DFT results

[HSE06@PBE] SbGaSe2Te, 2D sheet: theoretical band-gap energy = 0.37 eV
[LDA (VWN)] W2Ta(10-10) slab (space group P-3m1), 15.8 Å film: theoretical band-gap energy = 0.00 eV
[HSE06+D3(BJ)] Zn2Cd2Se2STe (space group Pmm2): theoretical band-gap energy = 1.60 eV
[HSE06] PbSn2SSe2 (space group P-3m1), (10-10) surface, 14.5 Å film: theoretical band-gap energy = 0.55 eV